Zn4Sb3PI4 (Cm) by r2SCAN+D3(BJ) (remark: doubtful: it includes the strain energy of another functional's geometry) => ΔE_mix vs. Cmcm ZnSbI and Cmcm ZnPI 0.871 meV per atom
Hf4FeP (P4/mcc), C-on-P substitution, sublattice concentration 1/4 by PBEsol+DMFT => maximum dynamically screened moment of a d shell in the paramagnetic state 0.241 μB, largest instantaneous d-shell magnetic moment 1.730 μB
Cs2PdHgCl6 (I4/mmm), (100) surface, 11.1-Å-thick slab by HSE => calculated energy gap 2.69 eV
SrMg2Sn2 (P4/nmm), (100) surface, 7.1-Å-thick slab by r²SCAN => electron affinity 2.88 eV
Zn2GeO4 (I-42d) by HSE => enthalpy of formation -1.69 eV/atom
RbLiZnO2 (I-4m2) by HISS => calculated energy gap 4.72 eV
Ta8Ag3Au (P1) by r²SCAN => average distance from Ag to its 14 nearest neighbors 3.064 Å
ZrRuPdGa (I-4m2), neutral Ru-on-Zr antisite, 32-atom cell, chemical potentials of the pure elements by HSE (remark: doubtful: it includes the strain energy of another functional's geometry) => defect formation enthalpy ΔH_f 2.81 eV
LaGa2Al4 (Cmmm), (100) surface, 6.3-Å-thick slab by DFT-LDA => vacuum work function 4.06 eV
Sr2Au4AgZn3 (P-4m2), neutral Zn vacancy (4-fold site), 30-atom cell by r²SCAN => near-Fermi-level density of states (DOS, window half-width ≈ 0.4 eV) 0.359 states/eV per atom
CsRb2Ag3As2 (R-3m) by HSE => bulk modulus K 21 GPa
IrCo5 (Cm) by vdW-DF-cx => net magnetization 1.28 μB/atom
LaScNiS3 (P21/m), neutral S interstitial, 24-atom cell by r²SCAN => max. displacement of host atoms 0.615 Å
ZrS2 (Fd-3m), (001) surface, 5.1-Å-thick slab by GGA-PBEsol => electron affinity 4.74 eV
ordered Cd0.25Zn0.75S0.25Te0.75 (Pmm2) by GGA-PBEsol => cell volume per atom 27.0 Å³/atom
BaInBi4 (F-43m) by HSE => enthalpy of formation -0.31 eV/atom